Computed values

## strontium lanthanum nickel oxide SrLaNiO<sub>4</sub> (Cmcm, no. 63)
PBEsol results
near-Fermi-level density of states (DOS, window half-width ≈ 0.4 eV): 0.206 states/eV per atom

## LiInTe<sub>2</sub> (lithium indium telluride) (I-42d, no. 122), in the unit cell of LiGaTe<sub>2</sub>
PBEsol results
average nearest-neighbor distance: 2.640 angstrom
In-site bond length averaged over the 4 nearest neighbours: 2.745 angstrom

## Ta4CN2 (I4/mmm)
vdW-DF-cx results
near-Fermi-level density of states (DOS, window half-width ≈ 0.2 eV): 0.413 states/eV per atom

## rock-salt titanium nitride, shear strain of +3.6% between the [110] and [001] directions
PBE results
remark: without LO-TO splitting
top zone-centre optical mode: 510 cm^-1

## TaGe<sub>2</sub> (tantalum digermanide) (P6<sub>2</sub>22, no. 180)
PBE results
near-Fermi-level density of states (DOS, window half-width ≈ 0.2 eV): 0.383 states/eV per atom
energy per atom referenced to the MoSi<sub>2</sub>-type structure: -44.71 meV atom⁻¹

## Al<sub>5</sub>BN<sub>6</sub> (R3, no. 146), +2.4% uniaxial deformation along [0001]
PBEsol results
theoretical smallest direct gap: 4.289 eV

## C<sub>2</sub>GeSi<sub>5</sub> (Cm, no. 8)
PBEsol results
C-site bond length averaged over the 4 nearest neighbours: 1.910 angstrom

## Ge<sub>3</sub>C (P-4m2, no. 115), +2% uniaxial deformation along [100]
r2SCAN results
near-Fermi-level density of states (DOS, window half-width ≈ 0.2 eV): 0.093 states/eV per atom

## ZnCd2Se2Te (P3m1)
PBE results
direction-averaged hole mass m<sub>h</sub> (harmonic mean): 0.153 m_e
Hill shear modulus: 17.15 GPa
Young's modulus (Voigt–Reuss–Hill average): 45.59 GPa
C<sub>11</sub>: 71.83 GPa
C<sub>12</sub>: 32.61 GPa

## tungsten molybdenum selenide WMo<sub>3</sub>Se<sub>12</sub> (Pm, no. 6)
rVV10 results
remark: doubtful
m<sub>e</sub>*: 0.77 m_e

## lead mercury oxide PbHgO<sub>2</sub> (Pmma, no. 51), in the unit cell of PbCdO<sub>2</sub>
PBE+D3(BJ) results
near-Fermi-level density of states (DOS, window half-width ≈ 0.2 eV): 0.209 states/eV per atom

## Sn<sub>2</sub>OF<sub>2</sub> (C2/m, no. 12), under biaxial strain of +0.8% in the (100) plane
HSE06 results
remark: doubtful: the cell may not be fully relaxed
theoretical bandgap: 3.30 eV